Calculated properties

When the neutral P vacancy (next to 1 Ga and 3 In) in hexagonal indium gallium phosphide (InGa₂P₃) (P6₃mc, No. 186) (relative to the pure elements, supercell of 36 atoms) is calculated with MACE-MPA-0+D3(BJ) (machine-learned potential), the energy of formation is 1.30 eV. We ran PET-OMat-S (machine-learned potential) on the neutral Si vacancy in orthorhombic Ni₂Si (24-atom supercell, Ni-rich conditions) and found that its energy of formation is 0.72 eV. When neutral interstitial Ga in trigonal copper scandium gallium oxide (Cu₂ScGaO₄) (P3̄m1, No. 164) (relative to the pure elements, supercell of 32 atoms) is calculated with GGA-PBE, the energy of formation is 2.44 eV. When a neutral Cu vacancy in CuSn3O4 (Pmm2) (32-atom cell, from the pure elements) is calculated with MACE-MPA-0 (machine-learned potential) (remark: doubtful: it includes the strain energy of another functional's geometry), the energy of formation is 0.19 eV. We ran rev-vdW-DF2 on a neutral Pt antisite on the Sn site in monoclinic tin platinum telluride (SnPtTe₄) (P2/m, No. 10) (relative to the pure elements, supercell of 24 atoms) and found that its energy of formation is -0.54 eV. We ran PET-OMAD-S (machine-learned potential) on the neutral Te vacancy (site 1 of 3) in trigonal Mo₄S₂Se₃Te₃ (P3m1, No. 156) (relative to the pure elements, supercell of 36 atoms) (remark: doubtful: it includes the strain energy of another functional's geometry) and found that its energy of formation is 2.31 eV. When a neutral In-on-Tl antisite in tetragonal TlInTe2 (I4/mcm) (32-atom cell, from the pure elements) is calculated with PET-MAD-S 1.6 (machine-learned potential), the energy of formation is 0.47 eV. We ran GGA-PBEsol on the neutral As vacancy (next to 6 Ir and 3 Sc) in trigonal scandium iridium arsenide (ScIrAs) (P31m, No. 157) (relative to the pure elements, supercell of 27 atoms) and found that its energy of formation is 0.80 eV. We ran MACE-MPA-0 (machine-learned potential) on a neutral P antisite on the N site in trigonal B₂NP (P3m1, No. 156) (relative to the pure elements, supercell of 36 atoms) and found that its energy of formation is 1.08 eV. When the neutral Sr vacancy (12-fold site) in n = 2 Ruddlesden–Popper Sr₃Ti₂O₇ (relative to the pure elements, supercell of 24 atoms) is calculated with SevenNet-l3i5 (machine-learned potential), the energy of formation is 8.53 eV. When the neutral S vacancy (site 3 of 6) in trigonal cadmium zinc sulfide (Cd₅ZnS₆) (P3m1, No. 156) (relative to the pure elements, supercell of 48 atoms) is calculated with r2SCAN meta-GGA, the energy of formation is 3.20 eV. We ran PET-MAD-S 1.6+D3(BJ) (machine-learned potential) on the neutral Se vacancy (site 1 of 5) in trigonal In₃Ga₅Te₃Se₅ (P3m1, No. 156) (relative to the pure elements, supercell of 48 atoms) and found that its energy of formation is 3.59 eV. We ran PBE+D3(BJ) on a neutral Ga-on-In antisite in InGaN2 (P-4m2) (32-atom cell, from the pure elements) (remark: doubtful: it includes the strain energy of another functional's geometry) and found that its energy of formation is -0.98 eV. We ran Stillinger-Weber (force field) on neutral interstitial Si in BC8 Si (relative to the pure elements, supercell of 32 atoms) and found that its energy of formation is 2.49 eV. We ran GGA-PBE on the neutral O vacancy (site 4 of 4) in hexagonal HAl₅O₈ (P6₃mc, No. 186) (relative to the pure elements, supercell of 28 atoms) and found that its energy of formation is 6.65 eV. When the neutral As vacancy in aluminum arsenide (AlAs) (32-atom supercell, As-rich conditions) is calculated with r2SCAN meta-GGA (remark: doubtful: it includes the strain energy of another functional's geometry), the energy of formation is 4.90 eV. We ran revPBE+D3(BJ) on a neutral As vacancy in Al2AsSb (R3m) (28-atom cell, from the pure elements) (remark: doubtful: it includes the strain energy of another functional's geometry) and found that its energy of formation is 4.20 eV. When a neutral Zn vacancy (site 2 of 2) in Zn2GaAl3O8 (Cm) (28-atom cell, from the pure elements) is calculated with DFT-LDA, the energy of formation is 6.18 eV. When a neutral O vacancy (next to 1 Si) in MgSiO3 (C2/m) (30-atom cell, from the pure elements) is calculated with MACE-MPA-0 (machine-learned potential), the energy of formation is 6.35 eV. We ran GGA-PBEsol on the neutral Se vacancy in rhombohedral Zn₂SeTe (R3m, No. 160) (relative to the pure elements, supercell of 28 atoms) and found that its energy of formation is 3.28 eV. We ran LAK on the neutral Zr vacancy in tetragonal zirconium tantalum carbide (ZrTaC₂) (P4/mmm, No. 123) (relative to the pure elements, supercell of 32 atoms) (remark: doubtful: it includes the strain energy of another functional's geometry) and found that its energy of formation is 5.97 eV. When a neutral S antisite on the Ta site (next to 6 Se) in trigonal TaNbSSe₃ (P3m1, No. 156) (relative to the pure elements, supercell of 36 atoms) is calculated with GGA-PBE (remark: doubtful: it includes the strain energy of another functional's geometry), the energy of formation is 4.32 eV. We ran PET-MAD-S 1.6 (machine-learned potential) on a neutral Se antisite on the W site (site 3 of 4) in triclinic W₄Se₅Te₃ (P1, No. 1) (relative to the pure elements, supercell of 24 atoms) (remark: doubtful: it includes the strain energy of another functional's geometry) and found that its energy of formation is 3.44 eV. When the neutral Cl vacancy (site 1 of 2) in orthorhombic Na₄Cl₃Br (Immm, No. 71) (biaxially strained by -0.75% in the (100) plane, supercell of 32 atoms, pure-element chemical potentials) is calculated with r2SCAN+rVV10 (remark: doubtful: it includes the strain energy of another functional's geometry), the energy of formation is 5.06 eV.